First-principles data

HSE06 predicts that interstitial O in BiAsO4 in P21/c has an ε(+2/0) − E_v of 1.12 eV, an E_c − ε(+2/0) of 3.70 eV, an ε(0/-2) − E_v of 2.20 eV and an E_c − ε(0/-2) of 2.61 eV. DD-RSH-CAM gives a nitrogen-site vacancy (V_{N}) in monoclinic Ga3ScN4 in Cm (crystallographic site 2a located at 0.06, 0, 0.71) (remark: further charges may be stable) an ε(+3/+2) − E_v of 0.93 eV, an E_c − ε(+3/+2) of 2.81 eV, an ε(+2/+1) − E_v of 1.24 eV, an E_c − ε(+2/+1) of 2.50 eV, an ε(+1/0) − E_v of 3.21 eV and an E_c − ε(+1/0) of 0.53 eV. DD-RSH-CAM gives interstitial F in ZnInGaO4 in R3m (remark: further charges may be stable) an ε(+1/0) − E_v of 1.76 eV, an E_c − ε(+1/0) of 2.71 eV, an ε(0/-1) − E_v of 2.32 eV and an E_c − ε(0/-1) of 2.15 eV. HSE06 gives a substitutional strontium impurity at the silver site (Sr_{Ag}) in tetragonal AgK5O2S in P4/mmm an ε(+1/0) − E_v of 2.05 eV and an E_c − ε(+1/0) of 0.88 eV. HSE06 predicts that a vacancy of O next to a vacancy of O in monoclinic HfO2 in P21/c has an ε(+1/0) − E_v of 4.12 eV, an E_c − ε(+1/0) of 1.57 eV, an ε(0/-1) − E_v of 4.91 eV, an E_c − ε(0/-1) of 0.78 eV, an ε(-1/-2) − E_v of 5.30 eV and an E_c − ε(-1/-2) of 0.39 eV. DD-RSH-CAM gives P vacancy in InAl3P4 in P-43m an ε(-1/-2) − E_v of 2.49 eV and an E_c − ε(-1/-2) of 0.07 eV. HSE06 predicts that a copper-site vacancy (V_{Cu}) in tetragonal SnAlCuSe4 in I-4 has an ε(0/-1) − E_v of 0.07 eV and an E_c − ε(0/-1) of 1.52 eV. r²SCAN with HSE06 band edges gives a strontium-site vacancy (V_{Sr}) in tetragonal CrSrO4 in I41/a an ε(0/-2) − E_v of 1.36 eV and an E_c − ε(0/-2) of 2.49 eV.